Simulation summary

FrPdH [Cmcm] | optB88-vdW | average volume per atom 27 Å^3/atom
Sc3ZnAl3Si2 [P-62m] | DFT (r2SCAN) | room-temperature resistivity 40 uOhm cm
CoGaGe [F-43m] | hybrid DFT (HSE06) | elastic stiffness c44 48.76 GPa | polycrystalline Poisson's ratio ν (Hill average) 0.357 | aggregate compressional wave velocity VP 5.135 km s⁻¹ | transverse sound velocity vt of the polycrystalline aggregate 2.420 km s⁻¹ | θD from the mean sound velocity 333.0 K
Hf2TiNbN4 [P3m1] | MACE-MPA-0 (machine-learned potential) | bulk modulus B0 286 GPa